DFT (r2SCAN) predicts that BaCaMgN4W (#2) has a κ_lat along the highest-conductivity axis (T = 300 K, r²SCAN) of 5.44 W/mK.